Q: What does r2SCAN+rVV10 give for the (111) surface of AlNb4Te4Se4 (F-43m) (ending in Al over Se)?
A: The E$_{vac}$ − E$_F$ is 5.3 eV.